{"compound": "La₂O₆S", "space_group": "#15", "system": "O interstitial", "method": "DD-RSH-CAM", "transition level above valence band (+2/0) [eV]": 1.99, "transition level below conduction band (+2/0) [eV]": 6.57, "transition level above valence band (0/-1) [eV]": 4.37, "transition level below conduction band (0/-1) [eV]": 4.18, "transition level above valence band (-1/-2) [eV]": 4.59, "transition level below conduction band (-1/-2) [eV]": 3.96}
{"compound": "4H-CSi", "system": "substitutional Zn impurity at the C site, Wyckoff site 2b, x = 1/3, y = 2/3, z = 0.44", "method": "r²SCAN with HSE06 band edges", "remark": "further charges may be stable", "transition level above valence band (+1/0) [eV]": 1.73, "transition level below conduction band (+1/0) [eV]": 1.41, "transition level above valence band (0/-1) [eV]": 2.38, "transition level below conduction band (0/-1) [eV]": 0.76, "transition level above valence band (-1/-2) [eV]": 2.88, "transition level below conduction band (-1/-2) [eV]": 0.26}
{"compound": "Cd2GeSiAs4", "space_group": "I-4", "system": "(110) surface, ending in As over CdGe, from the bulk band edges", "method": "r²SCAN+rVV10", "ionization energy [eV]": 5.07}
{"compound": "Co₂Pt₃", "space_group": "#139", "system": "(101) slab, Co-terminated, with Pt beneath", "method": "DFT-r2SCAN", "outer atoms move out from slab middle (Co) [Å]": -0.27}
{"compound": "bixbyite In₂O₃", "system": "H hopping between interstitial positions, singly positive", "method": "CCSD(T) embedded in RPA+", "remark": "this method missed its lab check", "migration barrier (in all three dimensions) [eV]": 0.87}
{"compound": "RuO2", "space_group": "P42/mnm", "method": "DFT-r2SCAN", "net moment [μB/atom]": 0.00}
{"compound": "rhombohedral BaTiO3", "space_group": "R3m", "system": "Cu on Ba's site", "method": "DFT-HSE06", "zero phonon line (hole capture at charge -1) [eV]": 2.61, "relaxation energy (hole capture at charge -1) [eV]": 1.74, "mean phonon energy (hole capture at charge -1) [meV]": 39, "classical barrier to nonradiative capture (hole capture at charge -1) [eV]": 0.11, "emission peak if radiative (hole capture at charge -1) [eV]": 0.87, "emission width at 300 K (hole capture at charge -1) [eV]": 0.77}
{"compound": "C₂₂H₈F₈", "space_group": "#2", "system": "C-site vacancy, crystallographic site 2i, (x, y, z) = (0.37, 0.57, 0.68)", "method": "r²SCAN+rVV10 with HSE06 band edges", "unpaired electrons (charge 0)": 0.00, "unpaired electrons (charge -1)": 1, "unpaired electrons (charge -2)": 0.00}